DFT results

r2SCAN predicts that URuB (Pnma, #62) has a crystallographic density D_x of 13.20 g/cm³, an E_compound − E_competing phases of 191 meV per atom, an E_coh of 6.28 eV atom⁻¹ and an electronic density of states at the Fermi level N(E_F) of 0.64 per eV per atom.